First-principles data

When an adsorbed Cu2 cluster on fully passivated Si(100)-(2×1) with one Si–NH2 and one Si–H bond per dimer and every NH2 on the same side of the dimer row (lowest form found, unreacted with the surface) is calculated with HSE06+D3(BJ)//r2SCAN+rVV10 (remark: the same calculation in r2SCAN+rVV10 missed its lab check; may include a change of the surface itself; an atom lies within the surface; a much lower form may have been missed; rests on an intact structure that is metastable against reacting with the surface), the binding energy per atom against free atoms (positive if bound) is 2.25 eV.